Calculated properties

G0W0@ωB97X-D3(BJ)//ωB97X-D3(BJ) predicts that gaseous ZnEt(SH) (name: ethyl(sulfanyl)zinc) (remark: not checked against measurements) has a binding energy of occupied level 8 counted down from the HOMO, degenerate levels counted once of 15.2 eV, a binding energy of occupied level 9 counted down from the HOMO, degenerate levels counted once of 17.1 eV, a binding energy of occupied level 10 counted down from the HOMO, degenerate levels counted once of 17.3 eV, a binding energy of occupied level 11 counted down from the HOMO, degenerate levels counted once of 20.2 eV, a binding energy of occupied level 12 counted down from the HOMO, degenerate levels counted once of 21.9 eV and a binding energy of occupied level 13 counted down from the HOMO, degenerate levels counted once of 24.0 eV. r²SCAN ΔSCF on r²SCAN+rVV10 geometries predicts that a Cl atom (bonded to Hf, and to Ti of the surface; one of 3 alike) of intact adsorbed HfCl4 on hydroxylated anatase TiO2(001) surface (4.7 terminal OH/nm²) (surface coverage 0.78 nm⁻²) (remark: not checked against measurements; the real surface's full reconstruction is left out) has a Cl 2p3/2 binding energy shift relative to Cl bonded to Hf in gas-phase HfCl4 of -1.87 eV, an initial-state component of the Cl 2p3/2 binding energy shift with respect to Cl bound to Hf in gaseous HfCl4 of -0.42 eV and a Cl 2p3/2 core-level shift minus its initial-state part, relative to Cl bonded to Hf in gas-phase HfCl4 of -1.45 eV. r2SCAN gives the recoil ejection of SiH from the surface of H/Si0.5Ge0.5(100)-(2×1) at a coverage of 1 H per dimer atom (collective outward surface-normal kick of SiH, 2 Si-Si and 1 Si-Ge substrate bonds, Si 1.54 Å below the highest atom, 1.22 nm² cell, 0 K) a mean silicon-silicon bond length to the surface before the kick of 2.35 Å, a pre-kick Si-Ge surface-attachment bond length of 2.46 Å, a Si-H bond length within the group before the kick of 1.49 Å and a Σq_Bader of the group before the kick of 0.05 e. PBE0-D3(BJ)//ωB97X-D3(BJ) predicts that the gas-phase protolysis TaH2(CH3)Cl2 + H2 → TaH3Cl2 + CH4 (remark: the same calculation in ωB97M-V missed its lab check on activation energies) has a singlet TS enthalpy relative to isolated reactants (T = 298 K) of 57.0 kJ/mol. HSE06 ΔSCF on r²SCAN geometries predicts that an O atom (of a hydroxyl; neighbours Zn at 1.98 Å (which has 4 O), In at 2.27 Å (5 O), In at 2.31 Å (5 O); H at 0.988 Å; 0.99 Å from the defect) at two interstitial H from a split H2 (charge 0; as one H on metal and a hydroxyl; the metals nearest to either H are Zn at 1.6 Å, Zn at 2.5 Å, In at 2.6 Å, In at 2.6 Å and In at 2.8 Å) in amorphous In-Ga-Zn oxide (In:Ga:Zn = 1:1:2) (remark: a learned potential made the glass) has an O 1s BE shift vs. mean O BE of the defect-free film of 0.98 eV. r²SCAN on HSE06 geometries gives Mg on Zr's site next to Ta on Zr's site in monoclinic ZrO2 in P21/c (charge -2, spin 1/2, about C1 symmetry, nucleus: Zr with 7 O at 2.07 to 2.26 Å, 3.47 Å from the atom with the most spin) (remark: hardly checked against measurements for such a metal; the isotropic part is numerically unsure by about 3 MHz; the isotropic part lacks core polarization; in a test radical the isotropic part was over 25% off the all-electron value) a ⁹¹Zr isotropic hyperfine coupling constant of -4.65 MHz. r²SCAN+rVV10 gives the reaction O-AlMeCl* + NH2 → O-AlCl(CH2)* + NH3 (hydrogen abstraction by a radical; following O-H* + AlMe2Cl → O-AlMeCl* + CH4; the grafted Al is bonded to one O and one OH of the surface) on hydroxylated α-cristobalite SiO2(101) (single silanols, 4.9 OH/nm²) (1.63 nm² surface cell) (remark: not checked against measurements) a reaction energy from separated reactants to separated products of -0.34 eV, a reaction energy ΔE_r before product desorption, referenced to the separated reactants of -0.45 eV and an energy required to desorb the gaseous product of 0.11 eV. r²SCAN on r²SCAN+rVV10 geometries predicts that an O atom (in C2H2F3O2; bonded to H and C) of reacted CF3COOH (turned into C2H2F3O2 (with H from the slab, on Si)) on Si(111) slab with every first-layer Si singly terminated by H (surface coverage 0.87 nm⁻²) (remark: other products may be lower) has an atoms-in-molecules (AIM) charge on O in the ground state of -1.18 e, a QTAIM charge of O in the presence of the core hole, including the hole's charge of -0.73 e and an adsorbate Bader electron gain in the core-hole state (overstates charge transfer) of 0.12.